Relaxed structures from a DFT study of interstitial Mo in Ge4Se3S (P-1)

They can include metastable forms and reference structures, such as a clean host or a free molecule. Learned potentials proposed many of the starting structures, and made any amorphous part.

A periodic cell (Ge72MoS18Se54, charge +2, atomic moments summing to 1.7 μB), relaxed in r2SCAN+rVV10:
145
Lattice="7.2487 8.5952 -10.8559 7.1351 8.7137 10.8612 10.3895 -8.62 10.8881" pbc="T T T"
S 5.366 6.372 -7.017
Mo 9.772 7.913 -6.968
Ge 7.408 7.067 -6.071
Ge 10.401 10.113 -5.931
Ge 10.238 7.41 -4.301
Ge 7.571 4.62 -4.136
Se 10.132 4.954 -3.87
S 12.519 7.933 -3.832
Se 9.529 7.919 -1.871
Se 10.581 2.151 -1.663
Se 7.147 5.074 -1.652
Se 11.919 10.831 -1.678
Se 4.703 2.179 -1.618
Se 13.039 5.052 -1.646
Ge 7.047 7.59 -1.465
Ge 13.933 1.831 -1.424
Ge 2.169 1.939 -1.42
Ge 8.059 1.85 -1.439
Ge 12.904 7.581 -1.395
Ge 9.444 10.407 -1.39
Ge 11.758 13.399 -1.448
Ge 4.622 4.723 -1.346
Ge 10.537 4.678 -1.324
Ge 11.854 1.048 1.323
Ge 10.873 6.822 1.333
Ge 16.73 6.876 1.332
Ge 5.954 0.986 1.427
Ge 17.679 1.022 1.397
Ge 8.481 3.887 1.411
Ge 14.352 3.938 1.411
Ge 13.325 9.74 1.419
Ge 15.721 12.75 1.443
Se 9.337 0.686 1.602
Se 15.161 0.713 1.595
Se 5.944 3.554 1.645
Se 11.818 3.593 1.603
Se 8.354 6.454 1.568
Se 14.213 6.493 1.598
Se 10.778 9.37 1.568
Se 16.634 9.415 1.627
Se 13.184 12.298 1.63
Se 17.709 3.58 1.673
Se 3.413 0.61 1.791
Se 15.671 15.297 1.862
S 4.288 -2.293 3.766
S 10.012 -2.239 3.77
Se 12.244 0.711 3.834
S 8.92 3.566 3.778
S 14.754 3.593 3.785
Se 5.426 6.495 3.84
Se 11.266 6.491 3.837
Se 17.124 6.522 3.837
S 7.856 9.331 3.751
S 13.717 9.358 3.784
Se 10.178 12.238 3.838
Se 6.431 0.695 3.89
Se 17.94 0.814 3.929
S 3.149 3.607 3.933
Se 16.072 12.297 3.895
Ge 12.371 -1.847 4.112
Ge 8.966 1.132 4.101
Ge 14.756 1.152 4.083
Ge 11.31 3.928 4.096
Ge 5.567 3.973 4.131
Ge 17.135 3.971 4.143
Ge 7.946 6.916 4.055
Ge 13.798 6.927 4.09
Ge 10.241 9.691 4.056
Ge 16.108 9.729 4.12
Ge 12.693 12.647 4.107
Ge 6.609 -1.85 4.177
Ge 16.763 1.849 6.619
Ge 9.96 7.525 6.633
Ge 6.253 -4 6.705
Ge 14.395 -1.054 6.716
Ge 8.709 -1.024 6.706
Ge 10.994 1.766 6.713
Ge 7.573 4.806 6.729
Ge 13.46 4.764 6.707
Ge 19.363 4.894 6.705
Ge 15.801 7.572 6.711
Ge 18.29 10.506 6.699
Ge 12.333 10.555 6.737
Ge 12.06 -3.998 6.761
Ge 5.194 1.742 6.757
Se 8.768 -3.57 7.014
Se 14.59 -3.585 7.038
S 16.84 -0.615 6.995
Se 7.659 2.224 6.978
Se 13.507 2.206 6.998
Se 19.336 2.273 6.964
S 9.974 5.135 7.028
S 15.842 5.153 7.048
Se 12.442 7.988 6.975
Se 18.328 7.955 7.018
S 14.728 10.929 7.04
S 11.086 -0.649 7.073
S 21.743 5.16 7.075
S 20.666 10.886 7.056
Se 8.161 -0.652 9.211
Se 14.054 -0.673 9.222
Se 10.559 2.231 9.218
Se 16.464 2.224 9.16
Se 7.042 5.124 9.229
Se 12.944 5.1 9.201
Se 18.819 5.069 9.201
Se 15.357 8.02 9.219
Se 21.229 7.993 9.244
Se 9.4 8.069 9.201
Se 9.218 -6.433 9.251
Se 11.665 -3.543 9.26
Ge 10.428 4.761 9.394
Ge 16.29 4.761 9.418
Ge 9.147 -3.891 9.529
Ge 11.526 -0.997 9.455
Ge 8.049 1.873 9.517
Ge 13.957 1.863 9.499
Ge 12.865 7.631 9.461
Ge 18.719 7.609 9.531
Ge 6.867 7.659 9.505
Ge 10.545 7.12 11.415
Ge 15.379 -1.825 12.228
Ge 14.283 3.993 12.222
Ge 20.177 3.967 12.225
Ge 11.92 1.1 12.258
Ge 17.794 1.064 12.278
Ge 16.671 6.851 12.259
Ge 22.588 6.89 12.305
Ge 12.99 -4.814 12.363
Se 12.886 -2.246 12.519
Se 15.272 0.724 12.474
Se 11.78 3.625 12.495
Se 17.659 3.607 12.464
Se 14.171 6.52 12.516
Se 20.076 6.497 12.483
S 12.369 0.707 14.631
Se 14.702 3.63 14.714
Ge 12.404 -1.696 14.986
Ge 14.755 1.08 14.968
Ge 11.352 4.033 15.002
Ge 17.224 4.053 14.957
Ge 14.438 -1.001 17.605
Ge 16.877 1.944 17.62
Se 16.962 -0.61 17.892
S 19.264 2.295 17.962

A periodic cell (Ge32MoS8Se24, charge -1, atomic moments summing to 0.8 μB), relaxed in r2SCAN+rVV10 with forces of up to 0.13 eV/Å left:
65
Lattice="-11.7588 0.0165 -0.0215 3.5389 -2.9523 -10.8487 -3.7098 -11.5476 0.0072" pbc="T T T"
Mo -9.108 -5.927 -10.838
Ge -11.792 -13.534 -9.599
Ge -7.059 -7.624 -9.63
Ge -4.623 -4.794 -9.555
Ge -5.902 -13.435 -9.534
Ge -9.332 -10.58 -9.55
Ge -1.06 -7.687 -9.478
Ge -3.417 -10.584 -9.431
Se -8.417 -13.799 -9.258
Se -0.087 -10.971 -9.268
Ge 1.169 -4.747 -9.302
Se -2.556 -13.816 -9.181
Se -5.935 -10.914 -9.217
Se -3.551 -8.056 -9.218
Se -9.497 -8.032 -9.186
Se -7.181 -5.087 -9.191
Se -1.268 -5.126 -9.162
S -8.866 -10.912 -7.127
S -4.169 -5.141 -7.129
S -2.962 -10.941 -7.038
Se -6.546 -7.985 -7.02
Se -0.674 -8.029 -6.973
S -10.031 -5.114 -6.966
Se -7.656 -2.192 -7.034
Se -1.787 -2.211 -7.015
Ge -12.319 -10.583 -6.774
Ge -8.833 -13.314 -6.742
Ge -2.963 -13.335 -6.669
Ge -6.495 -10.507 -6.729
Ge -4.063 -7.548 -6.729
Ge -1.812 -4.757 -6.686
Ge -9.938 -7.53 -6.635
Ge -7.652 -4.729 -6.639
Ge -6.787 -12.594 -4.168
Ge -11.198 -4.074 -4.249
Ge -8.964 -1.175 -4.177
Ge -10.255 -9.773 -4.088
Ge -4.344 -9.716 -4.1
Ge -2.02 -6.955 -4.119
Ge -7.916 -6.847 -4.127
Ge -5.309 -3.89 -4.057
S -8.791 -3.602 -3.952
Se -10.168 -12.371 -3.859
Se -11.23 -6.654 -3.885
Se -5.377 -6.45 -3.87
S -7.86 -9.272 -3.838
S -2.878 -3.47 -3.832
Se -4.325 -12.258 -3.739
S -1.966 -9.348 -3.739
Se -2.501 -6.309 -1.652
Se -11.122 -4.054 -1.687
Se -9.523 -0.719 -1.676
Se -3.602 -0.479 -1.686
Se -10.695 -9.47 -1.648
Se -4.91 -9.3 -1.643
Se -8.322 -6.373 -1.625
Ge -7.459 -9.536 -1.473
Ge -8.596 -3.821 -1.518
Ge -2.687 -3.698 -1.496
Se -5.357 -3.599 -1.516
Ge -13.198 -9.767 -1.403
Ge -4.968 -6.775 -1.366
Ge -6.019 -1.079 -1.35
Ge -10.832 -6.725 -1.323
Ge -0.365 -0.955 -1.204

A periodic cell (Ge32MoS8Se24, charge +3, atomic moments summing to 2.5 μB), relaxed in r2SCAN+rVV10 with forces of up to 0.21 eV/Å left:
65
Lattice="-11.7588 0.0165 -0.0215 3.5389 -2.9523 -10.8487 -3.7098 -11.5476 0.0072" pbc="T T T"
Ge -11.81 -13.367 -9.557
Ge -6.003 -13.401 -9.569
Ge -9.389 -10.491 -9.486
Ge -6.96 -7.687 -9.484
Ge -1.061 -7.626 -9.494
Ge -3.424 -10.564 -9.413
Ge -4.589 -4.753 -9.411
Ge 1.365 -4.782 -9.368
Se -2.541 -13.783 -9.203
Se -0.136 -10.862 -9.184
Se -9.457 -7.979 -9.162
Se -3.569 -8.024 -9.21
Se -5.994 -10.907 -9.138
Se -7.054 -5.147 -9.135
Se -1.16 -5.1 -9.115
Se -8.44 -13.809 -9.05
S -3.008 -10.883 -7.039
S -8.967 -10.849 -7.012
Se -0.659 -7.932 -6.989
S -4.028 -5.253 -6.953
S -9.943 -5.087 -6.996
Se -7.701 -2.163 -6.98
Se -1.671 -2.235 -6.996
Se -6.496 -8.057 -6.925
Ge -6.646 -10.5 -6.787
Ge -2.826 -13.29 -6.706
Ge -0.629 -10.47 -6.669
Ge -3.922 -7.752 -6.687
Ge -7.587 -4.695 -6.674
Ge -9.001 -13.202 -6.608
Ge -9.908 -7.512 -6.649
Ge -1.622 -4.792 -6.541
Ge -6.314 -12.47 -5.057
Ge -5.128 -4.521 -4.87
Ge -4.275 -9.65 -4.119
Ge -7.949 -6.888 -4.083
Ge -11.327 -3.931 -4.088
Ge -9.092 -1.134 -4.126
Ge -10.315 -9.575 -4.019
Ge -1.989 -6.951 -4.028
Se -4.204 -12.205 -3.896
S -2.913 -3.827 -3.887
Mo -4.658 -2.079 -3.902
S -7.921 -9.3 -3.799
Se -5.402 -6.674 -3.796
Se -11.247 -6.469 -3.777
S -8.928 -3.527 -3.822
S -1.915 -9.356 -3.736
Se -10.371 -12.093 -3.554
Se -5.821 -3.472 -1.872
Se -3.629 -0.788 -1.837
Se -4.91 -9.383 -1.626
Se -8.311 -6.386 -1.598
Se -11.824 -3.566 -1.609
Se -9.554 -0.665 -1.596
Ge -7.445 -9.765 -1.494
Se -10.789 -9.271 -1.508
Se -2.412 -6.546 -1.531
Ge -8.377 -3.823 -1.504
Ge -13.328 -9.666 -1.37
Ge -2.593 -4.009 -1.433
Ge -10.824 -6.724 -1.262
Ge -0.292 -1.072 -1.287
Ge -4.918 -6.857 -1.192
Ge -5.948 -1.15 -0.944

A periodic cell (Ge32MoS8Se24, charge +3, atomic moments summing to 2.5 μB), relaxed in r2SCAN+rVV10 with forces of up to 0.16 eV/Å left:
65
Lattice="-11.7588 0.0165 -0.0215 3.5389 -2.9523 -10.8487 -3.7098 -11.5476 0.0072" pbc="T T T"
Ge -6.025 -13.304 -9.67
Ge -11.688 -13.379 -9.562
Ge -1.06 -7.76 -9.594
Ge -6.952 -7.683 -9.57
Ge 1.422 -4.825 -9.57
Ge -9.407 -10.505 -9.491
Ge -3.563 -10.546 -9.469
Ge -4.53 -4.754 -9.475
Se -8.435 -13.769 -9.315
Se -6.075 -10.841 -9.311
Se -9.466 -7.996 -9.289
Se -3.585 -8.037 -9.306
Se -7.011 -5.132 -9.315
Se -2.455 -13.821 -9.21
Se -0.132 -10.883 -9.193
Se -1.114 -5.184 -9.231
S -9.947 -5.072 -7.202
S -8.844 -10.942 -7.067
S -3.12 -10.801 -7.108
Se -6.546 -7.995 -7.052
Se -0.687 -7.921 -7.076
S -4.131 -5.118 -7.113
Se -7.623 -2.216 -7.069
Se -1.855 -2.128 -7.109
Ge -6.426 -10.531 -6.764
Ge -4.031 -7.571 -6.771
Ge -9.927 -7.479 -6.802
Ge -7.559 -4.749 -6.799
Ge -5.103 -1.844 -6.777
Ge -0.708 -10.446 -6.72
Ge -1.838 -4.604 -6.549
Ge -3.187 -13.12 -6.303
Ge -9.987 -9.965 -4.895
Ge -4.483 -9.687 -4.181
Ge -2.085 -6.91 -4.178
Ge -5.463 -4 -4.225
Ge -11.265 -3.911 -4.201
Ge -3.125 -1.224 -4.217
Ge -7.978 -7.073 -4.086
Ge -8.869 -1.126 -4.093
S -3.039 -3.661 -3.956
Se -4.285 -12.25 -3.941
S -2.111 -9.33 -3.858
Se -11.296 -6.422 -3.936
Se -5.444 -6.539 -3.84
S -8.875 -3.564 -3.831
Se -10.046 -12.201 -3.718
S -7.963 -9.537 -3.677
Se -10.973 -9.182 -1.97
Mo -9.011 -10.735 -1.72
Se -2.453 -6.485 -1.671
Se -11.821 -3.568 -1.731
Se -9.362 -0.667 -1.651
Se -4.756 -9.347 -1.56
Se -8.406 -6.498 -1.648
Se -5.954 -3.728 -1.644
Se -3.341 -0.891 -1.624
Ge -13.381 -9.691 -1.478
Ge -8.513 -3.962 -1.455
Ge -2.58 -3.958 -1.54
Ge -10.912 -6.72 -1.412
Ge -0.081 -1.086 -1.38
Ge -4.951 -6.798 -1.325
Ge -5.758 -1.551 -0.557
Ge -6.855 -9.869 -0.47

A periodic cell (Ge32MoS8Se24), relaxed in r2SCAN+rVV10 with forces of up to 0.14 eV/Å left:
65
Lattice="-11.7588 0.0165 -0.0215 3.5389 -2.9523 -10.8487 -3.7098 -11.5476 0.0072" pbc="T T T"
Ge -4.848 -4.523 -10.331
Ge -6.049 -13.455 -9.493
Ge -11.832 -13.296 -9.507
Ge -3.483 -10.551 -9.534
Ge -1.022 -7.64 -9.538
Ge -9.3 -10.608 -9.369
Ge -6.87 -7.482 -9.446
Ge 1.527 -4.784 -9.362
Se -2.552 -13.79 -9.259
Se -6.021 -10.874 -9.25
Se -0.111 -10.778 -9.271
Se -3.537 -8.024 -9.274
Se -1.034 -5.111 -9.252
Se -9.363 -8.039 -9.202
Se -8.532 -13.901 -9.06
Se -6.916 -4.96 -8.977
S -3.91 -5.194 -7.338
S -3.043 -10.9 -7.152
Se -6.457 -7.954 -6.985
Se -0.658 -7.918 -7.024
S -9.873 -5.119 -6.985
Se -1.835 -2.198 -7.026
Se -7.744 -1.94 -7
S -8.777 -10.866 -6.896
Ge -3.036 -13.302 -6.818
Ge -0.657 -10.463 -6.793
Ge -1.637 -4.745 -6.76
Mo -5.752 -3.611 -6.801
Ge -6.353 -10.499 -6.726
Ge -9.889 -7.515 -6.709
Ge -3.913 -7.515 -6.747
Ge -8.942 -12.957 -5.856
Ge -7.704 -4.836 -5.795
Ge -12.729 -12.809 -4.862
Ge -5.089 -4.185 -4.476
Ge -7.802 -7.042 -4.402
Ge -10.099 -9.669 -4.156
Ge 0.328 -4.013 -4.221
Ge -4.387 -9.715 -4.126
Ge -2.043 -6.966 -4.136
S -8.97 -3.557 -4.046
Ge -3.097 -1.193 -4.044
Se -4.338 -12.288 -3.871
Se -10.318 -12.201 -3.887
Se -5.317 -6.614 -3.875
Se -11.278 -6.505 -3.876
S -7.745 -9.78 -3.793
S -1.998 -9.373 -3.774
S -2.889 -3.626 -3.811
Se -5.902 -3.672 -2.013
Se -8.33 -6.446 -1.832
Se -10.755 -9.368 -1.667
Se -11.752 -3.597 -1.678
Se -9.474 -0.65 -1.748
Se -4.901 -9.417 -1.621
Se -2.453 -6.515 -1.622
Ge -8.394 -3.952 -1.629
Se -3.492 -0.874 -1.574
Ge -7.434 -9.835 -1.468
Ge -13.285 -9.674 -1.421
Ge -10.802 -6.822 -1.378
Ge -2.513 -3.979 -1.376
Ge -5.962 -1.246 -1.354
Ge -4.972 -6.879 -1.321
Ge -0.182 -1.085 -1.337

A periodic cell (Ge72MoS18Se54), relaxed in r2SCAN+rVV10:
145
Lattice="7.2487 8.5952 -10.8559 7.1351 8.7137 10.8612 10.3895 -8.62 10.8881" pbc="T T T"
S 5.552 6.402 -6.947
Mo 9.613 7.914 -6.746
Ge 10.002 10.18 -5.921
Ge 7.662 6.75 -5.671
Ge 10.305 7.386 -4.447
Ge 7.627 4.508 -4.348
Se 10.143 4.949 -3.895
Se 4.228 4.996 -3.876
S 12.544 7.931 -3.843
Se 9.549 7.922 -2.047
Se 7.176 5.086 -1.811
Se 4.835 2.109 -1.695
Se 11.918 10.844 -1.72
Se 10.651 2.141 -1.625
Se 13.017 5.059 -1.643
Ge 7.048 7.576 -1.577
Ge 8.114 1.675 -1.483
Ge 2.297 1.84 -1.458
Ge 13.972 1.853 -1.436
Ge 4.71 4.649 -1.394
Ge 10.507 4.67 -1.352
Ge 12.895 7.58 -1.416
Ge 9.472 10.382 -1.405
Ge 11.751 13.412 -1.444
Ge 10.909 6.783 1.318
Ge 16.758 6.888 1.327
Ge 5.947 0.988 1.403
Ge 11.932 1.014 1.352
Ge 17.823 1.139 1.423
Ge 8.48 3.854 1.401
Ge 14.391 3.904 1.425
Ge 13.358 9.732 1.406
Se 8.384 6.421 1.538
Ge 15.685 12.792 1.462
Se 9.407 0.652 1.63
Se 15.282 0.696 1.607
Se 11.851 3.567 1.623
Se 17.695 3.71 1.583
Se 14.247 6.461 1.582
Se 10.814 9.341 1.553
Se 16.645 9.445 1.594
Se 13.179 12.285 1.622
Se 5.933 3.553 1.651
Se 3.468 0.576 1.843
Se 15.664 15.316 1.963
S 4.2 -2.241 3.53
S 10.074 -2.262 3.789
Se 12.34 0.678 3.831
S 8.927 3.545 3.768
S 14.822 3.555 3.783
Se 5.441 6.476 3.838
Se 11.287 6.466 3.813
Se 17.132 6.588 3.821
S 7.909 9.292 3.754
S 13.766 9.308 3.762
Se 10.212 12.219 3.844
Se 6.461 0.691 3.866
Se 17.984 1.022 3.908
S 3.074 3.659 3.932
Se 16.081 12.27 3.904
Ge 7.98 6.865 4.034
Ge 12.445 -1.863 4.133
Ge 6.533 -1.846 4.135
Ge 8.984 1.11 4.11
Ge 14.897 1.106 4.082
Ge 5.502 3.941 4.138
Ge 11.315 3.908 4.101
Ge 17.214 3.988 4.08
Ge 13.827 6.873 4.075
Ge 10.298 9.664 4.056
Ge 16.161 9.686 4.09
Ge 12.728 12.688 4.119
Ge 6.24 -3.987 6.71
Ge 12.109 -4.037 6.732
Ge 14.418 -1.096 6.676
Ge 8.707 -1.047 6.696
Ge 5.138 1.739 6.685
Ge 10.997 1.738 6.722
Ge 16.639 1.952 6.696
Ge 13.52 4.69 6.727
Ge 7.552 4.796 6.737
Ge 9.918 7.536 6.735
Ge 12.636 10.359 6.682
Ge 18.282 10.552 6.741
Ge 19.304 5.025 6.758
Ge 15.687 7.679 6.845
Se 8.755 -3.582 7.004
S 16.825 -0.543 6.958
Se 13.505 2.128 7.041
Se 7.604 2.215 6.967
Se 19.222 2.434 7.013
S 9.937 5.117 7.036
Se 12.434 7.834 7.014
Se 6.583 7.992 7.006
Se 18.263 8.01 7.02
S 15.008 10.299 7.017
S 11.079 -0.673 7.069
S 15.869 5.005 7.069
S 21.708 5.198 7.092
S 20.681 10.903 7.054
Se 9.266 -6.448 9.213
Se 11.673 -3.572 9.23
Se 14.064 -0.757 9.193
Se 8.156 -0.675 9.19
Se 10.516 2.209 9.206
Se 16.441 2.153 9.245
Se 12.922 5.007 9.224
Se 7.037 5.127 9.227
Se 18.795 5.119 9.249
Se 9.483 8.001 9.238
Se 21.23 8.021 9.258
Ge 11.534 -1.046 9.443
Ge 10.391 4.746 9.409
Ge 16.247 4.717 9.41
Se 15.401 7.817 9.388
Ge 9.166 -3.916 9.508
Ge 8.022 1.85 9.49
Ge 13.94 1.772 9.543
Ge 12.857 7.527 9.543
Ge 6.955 7.677 9.513
Ge 18.706 7.663 9.524
Ge 10.746 6.929 11.892
Ge 15.419 -1.838 12.224
Ge 14.326 3.966 12.216
Ge 20.232 3.964 12.242
Ge 12.987 -4.75 12.344
Ge 17.848 1.041 12.284
Ge 11.939 1.098 12.255
Ge 16.763 6.829 12.29
Ge 22.731 6.876 12.418
Se 12.92 -2.202 12.498
Se 15.321 0.711 12.492
Se 11.819 3.608 12.497
Se 17.709 3.579 12.475
Se 14.25 6.489 12.537
Se 20.173 6.487 12.535
S 12.392 0.736 14.629
Se 14.745 3.621 14.708
Ge 12.401 -1.66 14.983
Ge 14.777 1.081 14.978
Ge 17.271 4.03 14.964
Ge 11.352 4.08 14.992
Ge 14.441 -0.971 17.633
Ge 16.951 1.919 17.597
S 19.334 2.258 17.928

A periodic cell (Ge32MoS8Se24, charge +1, atomic moments summing to 2.4 μB), relaxed in r2SCAN+rVV10 with forces of up to 0.17 eV/Å left:
65
Lattice="-11.7588 0.0165 -0.0215 3.5389 -2.9523 -10.8487 -3.7098 -11.5476 0.0072" pbc="T T T"
Ge -4.813 -4.536 -10.336
Ge -11.916 -13.432 -9.552
Ge -5.988 -13.471 -9.473
Ge -9.3 -10.615 -9.456
Ge -3.459 -10.572 -9.5
Ge -1.049 -7.684 -9.531
Ge -6.878 -7.533 -9.497
Ge 1.338 -4.79 -9.502
Se -2.656 -13.802 -9.28
Se -5.982 -10.908 -9.249
Se -0.086 -10.913 -9.237
Se -9.389 -8.043 -9.25
Se -3.549 -8.038 -9.248
Se -1.159 -5.168 -9.229
Se -8.517 -13.884 -9.124
Se -6.958 -5.016 -9.103
S -3.016 -10.923 -7.118
S -10.087 -5.205 -7.077
S -3.903 -5.232 -7.131
S -8.799 -10.878 -7.037
Se -0.651 -8.032 -7.023
Se -6.489 -7.944 -7.022
Mo -5.668 -3.609 -6.983
Se -7.89 -2.192 -6.976
Se -1.84 -2.225 -6.996
Ge -3.024 -13.336 -6.788
Ge -0.638 -10.561 -6.774
Ge -6.414 -10.475 -6.754
Ge -9.893 -7.607 -6.769
Ge -3.978 -7.599 -6.731
Ge -1.604 -4.765 -6.693
Ge -8.027 -4.616 -6.092
Ge -8.604 -12.979 -5.96
Ge -12.656 -12.745 -4.613
Ge -5.209 -4.114 -4.33
Ge -10.227 -9.641 -4.181
Ge -7.833 -6.961 -4.164
Ge 0.359 -4.003 -4.185
Ge -4.303 -9.775 -4.133
Ge -1.986 -6.97 -4.142
Ge -2.956 -1.124 -4.105
Se -10.172 -12.235 -3.975
S -8.944 -3.596 -3.96
Se -5.303 -6.581 -3.864
Se -11.231 -6.509 -3.856
Se -4.092 -12.303 -3.834
S -7.838 -9.355 -3.819
S -1.941 -9.373 -3.77
S -2.953 -3.573 -3.838
Se -5.896 -3.612 -1.876
Se -10.745 -9.373 -1.66
Se -8.299 -6.465 -1.676
Se -11.751 -3.607 -1.676
Se -9.389 -0.673 -1.748
Se -4.873 -9.394 -1.627
Se -2.418 -6.473 -1.636
Se -3.551 -0.691 -1.601
Ge -8.367 -3.96 -1.523
Ge -13.266 -9.676 -1.419
Ge -7.399 -9.687 -1.413
Ge -2.514 -3.946 -1.397
Ge -6.005 -1.121 -1.437
Ge -4.916 -6.855 -1.307
Ge -10.822 -6.828 -1.347
Ge -0.11 -1.094 -1.33

A periodic cell (Ge72MoS18Se54, charge +1, atomic moments summing to 2.5 μB), relaxed in r2SCAN+rVV10:
145
Lattice="7.2487 8.5952 -10.8559 7.1351 8.7137 10.8612 10.3895 -8.62 10.8881" pbc="T T T"
Mo 9.769 7.946 -6.971
Ge 7.387 6.998 -6.017
Ge 10.523 10.122 -5.918
Ge 10.222 7.461 -4.311
Ge 7.557 4.628 -4.13
Se 10.111 4.991 -3.895
S 12.472 8.017 -3.86
Se 9.518 7.94 -1.886
Se 10.58 2.187 -1.673
Se 7.131 5.098 -1.656
Se 13.015 5.092 -1.662
Se 4.676 2.197 -1.622
Se 11.884 10.838 -1.599
Ge 7.035 7.611 -1.481
Ge 12.87 7.632 -1.452
Ge 13.929 1.847 -1.434
Ge 2.143 1.942 -1.416
Ge 8.059 1.872 -1.443
Ge 4.6 4.743 -1.351
Ge 10.523 4.716 -1.356
Ge 9.415 10.448 -1.373
Ge 11.776 13.383 -1.429
Ge 11.868 1.051 1.326
Ge 10.872 6.825 1.341
Ge 16.724 6.86 1.34
Ge 5.957 1.003 1.407
Ge 17.687 1.005 1.408
Ge 8.484 3.895 1.406
Ge 14.356 3.935 1.41
Ge 13.299 9.743 1.405
Ge 15.68 12.735 1.401
Se 9.349 0.686 1.61
Se 15.163 0.703 1.595
Se 5.952 3.569 1.64
Se 11.824 3.596 1.603
Se 17.7 3.569 1.646
Se 8.356 6.456 1.566
Se 14.211 6.482 1.594
Se 10.759 9.364 1.615
Se 16.637 9.39 1.636
Se 13.149 12.29 1.63
Se 3.427 0.621 1.75
Se 15.619 15.258 1.812
S 4.277 -2.295 3.707
S 10.003 -2.247 3.755
S 15.723 -2.247 3.849
Se 12.255 0.707 3.822
S 3.108 3.606 3.833
S 8.926 3.558 3.772
S 14.765 3.572 3.777
Se 5.408 6.515 3.823
Se 11.265 6.482 3.838
Se 17.136 6.505 3.841
S 7.84 9.33 3.76
S 13.715 9.356 3.775
Se 10.164 12.237 3.84
Se 6.419 0.716 3.877
Se 17.969 0.769 3.926
Se 16.06 12.3 3.87
Ge 12.362 -1.848 4.113
Ge 8.955 1.129 4.104
Ge 14.763 1.131 4.083
Ge 11.314 3.917 4.096
Ge 17.153 3.945 4.115
Ge 5.488 3.984 4.115
Ge 7.93 6.908 4.057
Ge 13.797 6.925 4.083
Ge 10.222 9.693 4.094
Ge 16.099 9.735 4.119
Ge 18.58 12.629 4.144
Ge 12.672 12.661 4.107
Ge 6.578 -1.827 4.182
Ge 6.233 -3.978 6.701
Ge 12.057 -3.996 6.742
Ge 8.691 -1.007 6.707
Ge 14.393 -1.033 6.708
Ge 5.236 1.91 6.744
Ge 16.782 1.9 6.653
Ge 7.672 4.731 6.714
Ge 13.481 4.782 6.717
Ge 19.367 4.865 6.706
Ge 9.97 7.53 6.657
Ge 15.809 7.574 6.722
Ge 18.281 10.52 6.695
Ge 12.331 10.565 6.739
Ge 10.973 1.817 6.76
Se 8.747 -3.564 7.012
Se 14.583 -3.567 7.031
S 16.824 -0.593 7.003
Se 7.893 2.204 6.998
Se 13.53 2.244 7.013
Se 19.328 2.273 6.985
Se 12.447 8.003 6.987
Se 18.328 7.973 7.013
S 14.726 10.93 7.036
S 11.057 -0.616 7.066
S 10.045 5.147 7.054
S 21.743 5.135 7.078
S 15.863 5.154 7.061
S 20.652 10.907 7.053
Se 9.209 -6.429 9.228
Se 11.644 -3.538 9.235
Se 8.141 -0.656 9.196
Se 14.018 -0.648 9.197
Se 16.462 2.23 9.181
Se 7.063 5.098 9.2
Se 12.982 5.126 9.216
Se 18.835 5.097 9.205
Se 15.351 8.044 9.224
Se 21.231 8.02 9.235
Se 9.404 8.071 9.201
Se 10.659 2.213 9.285
Ge 11.495 -0.987 9.437
Ge 10.477 4.75 9.427
Ge 16.31 4.762 9.43
Ge 9.133 -3.888 9.516
Ge 8.117 1.883 9.494
Ge 13.93 1.901 9.497
Ge 6.881 7.623 9.51
Ge 18.73 7.631 9.521
Ge 12.863 7.654 9.48
Ge 10.524 7.105 11.437
Ge 15.367 -1.801 12.21
Ge 14.278 3.997 12.225
Ge 20.166 3.956 12.223
Ge 12.978 -4.776 12.296
Ge 11.923 1.093 12.268
Ge 17.793 1.062 12.281
Ge 16.676 6.855 12.251
Ge 22.566 6.882 12.29
Se 12.868 -2.206 12.466
Se 15.27 0.739 12.494
Se 11.779 3.619 12.496
Se 17.654 3.598 12.468
Se 14.183 6.526 12.542
Se 20.053 6.492 12.496
S 12.374 0.71 14.644
Se 14.695 3.641 14.716
Ge 12.423 -1.709 14.954
Ge 14.751 1.089 14.985
Ge 17.217 4.048 14.958
Ge 14.436 -1.028 17.602
Ge 16.875 1.924 17.61
Se 16.955 -0.627 17.9
S 19.26 2.299 17.955

A periodic cell (Ge32MoS8Se24, charge +1, atomic moments summing to 2.4 μB), relaxed in r2SCAN+rVV10 with forces of up to 0.10 eV/Å left:
65
Lattice="-11.7588 0.0165 -0.0215 3.5389 -2.9523 -10.8487 -3.7098 -11.5476 0.0072" pbc="T T T"
Ge -5.966 -13.398 -9.597
Ge -11.956 -13.323 -9.65
Ge -9.429 -10.52 -9.51
Ge -6.942 -7.703 -9.485
Ge -1.08 -7.697 -9.472
Ge -4.518 -4.766 -9.484
Se -8.467 -13.781 -9.386
Ge -3.492 -10.525 -9.38
Ge 1.395 -4.724 -9.435
Se -6.997 -5.151 -9.254
Se -1.105 -5.141 -9.265
Se -6.018 -10.897 -9.203
Se -0.196 -10.841 -9.195
Se -9.467 -8.006 -9.209
Se -2.639 -13.756 -9.138
Se -3.602 -7.976 -9.136
S -8.974 -10.934 -7.103
S -9.921 -5.099 -7.081
Se -7.724 -2.178 -7.141
Ge -9.017 -13.278 -6.996
S -3.085 -10.846 -6.996
Se -6.594 -8.013 -6.961
Se -0.685 -7.958 -6.97
S -3.993 -5.048 -7.038
Se -1.866 -2.283 -7.027
Ge -1.558 -4.82 -6.795
Ge -7.554 -4.734 -6.788
Ge -6.578 -10.568 -6.709
Ge -0.687 -10.503 -6.674
Ge -9.92 -7.498 -6.689
Ge -4.085 -7.555 -6.598
Ge -3.035 -13.264 -6.521
Mo -3.852 -3.069 -5.434
Ge -6.864 -12.363 -4.225
Ge -4.332 -9.701 -4.16
Ge -8.803 -1.276 -4.239
Ge -10.309 -9.617 -4.113
Ge -8.051 -6.86 -4.073
Ge -0.003 -3.93 -4.13
Ge -2.121 -6.887 -4.039
Ge -5.781 -3.861 -3.951
Se -4.358 -12.229 -3.884
Se -11.379 -6.429 -3.854
S -8.207 -3.642 -3.878
Se -10.125 -12.126 -3.831
S -1.984 -9.374 -3.813
S -7.929 -9.256 -3.784
Se -5.549 -6.35 -3.831
S -2.391 -3.986 -3.788
Se -9.395 -0.749 -1.76
Se -4.955 -9.28 -1.673
Se -3.524 -0.64 -1.736
Se -10.832 -9.272 -1.635
Se -8.409 -6.43 -1.571
Se -11.643 -3.597 -1.606
Ge -13.337 -9.742 -1.496
Se -2.494 -6.561 -1.511
Se -5.746 -3.527 -1.505
Ge -7.451 -9.647 -1.43
Ge -2.444 -4.007 -1.353
Ge -8.323 -3.885 -1.419
Ge -0.1 -1.092 -1.354
Ge -5.034 -6.772 -1.301
Ge -10.936 -6.736 -1.333
Ge -5.989 -0.975 -1.329
